Computed values

Q: What does HSE06 on r2SCAN geometries give for an In atom (bonded to 6 O; 3.64 Å from the defect) at an O vacancy (charge 0; the missing O was bonded to 1 In, 1 Ga and 1 Zn; nearest metals Zn at 2.1 Å, In at 2.3 Å, Ga at 2.5 Å, Ga at 2.6 Å and Zn at 3.2 Å) in amorphous In-Ga-Zn-O (In:Ga:Zn = 3:2:1) (remark: such values missed their lab check, which had only other elements; a learned potential made the glass)?
A: The quadrupole coupling C_Q of ¹¹⁵In is 226 MHz.